According to r2SCAN, the monoclinic Cr2Ag2SiS6(0 1 0) surface [C2/m, monoclinic] (10.2 Å thick) (remark: not the ground state) has a magnetization M of 0.5 Bohr magnetons per atom.

According to rVV10, an ultrathin sheet of tetragonal Ti3Te2 [I4/mmm, tetragonal] (3-layer) has a workfunction of 4.3 eV.

According to HSE06, the monoclinic K2HOCl(0 1 0) surface [P21/m, monoclinic] (8.3 Å thick) has a CBM depth below vacuum of 1.0 eV.

According to HSE06, the point defect v_{F}× in trigonal SnLiRbF6 [P312, trigonal] (supercell of 27 atoms) has an average nearest-neighbor outward relaxation at the defect site of 0.116 Å and a maximum host-atom displacement Δr_max of 0.372 Å.

At the TASK level, Rh2O3(II)-type Fe2O3 [Pbcn] shows a maximum site-projected spin moment of 4.272 μ_B. Experimentally, Fe2O3 (α, corundum, R-3c) has an ordered moment of 5 μB (for Fe, approximate, neutron diffraction).

According to PET-OMat-S (machine-learned potential), cubic GaCo4Se8 [F-43m, cubic] has a v_L (polycrystal) of 4.070 km s⁻¹, a v_t (polycrystal) of 2.198 km s⁻¹ and a Debye temperature (elastic) of 268.3 K.

At the r2SCAN level, the tetragonal ordered Mg0.75Zn0.25Au(1 1 0) surface [P4/mmm, tetragonal] (6.9 Å thick) shows an average nearest-neighbor distance of 2.760 Å, a film thickness measured between the outermost atomic centers of 4.782 Å and a shortest nearest-neighbor distance of 2.729 Å.

According to PBEsol, orthorhombic In2Ce2La [Imm2, orthorhombic] has a formation energy per atom of -0.3 eV atom⁻¹.